First-principles data

r²SCAN+rVV10 gives cubic BaWO3 [Pm-3m, #221] a magnetization M of 0.00 Bohr magnetons per atom.
r²SCAN+rVV10 gives rhombohedral MnZnAl3Sb3Te2 [R3m, #160] a magnetization M of 0.00 Bohr magnetons per atom.
DFT (PBEsol) predicts that Sc7As4Te3 [R-3m] has a magnetization M of 0.00 Bohr magnetons per atom.
r2SCAN meta-GGA predicts that L10 MnPt has a magnetization M of 0.00 Bohr magnetons per atom.
r2SCAN meta-GGA gives rhombohedral BeAl10O16 [R3m, #160] a magnetization M of 0.00 Bohr magnetons per atom.
r2SCAN meta-GGA gives monoclinic ordered Sn0.5Ge0.5Te [P2_1/m, #11] a magnetization M of 0.00 Bohr magnetons per atom.
r2SCAN meta-GGA predicts that tetragonal Be3SiAs2Te2 [P-4m2, #115] has a magnetization M of 0.00 Bohr magnetons per atom.
r²SCAN+rVV10 gives orthorhombic CuPt3O4 [Pmna, #53] a magnetization M of 0.00 Bohr magnetons per atom.
r2SCAN meta-GGA gives orthorhombic Mg3GeSe4 [Cmmm, #65] a magnetization M of 0.00 Bohr magnetons per atom.
r2SCAN meta-GGA gives orthorhombic MgThSe3 [Cmcm, #63] a magnetization M of 0.00 Bohr magnetons per atom.
r2SCAN meta-GGA predicts that monoclinic Li2C2O4 [P2_1/c, #14] has a magnetization M of 0.00 Bohr magnetons per atom.
HSE06+D3 predicts that rhombohedral PtI2 [R-3, #148] has a magnetization M of 0.00 Bohr magnetons per atom.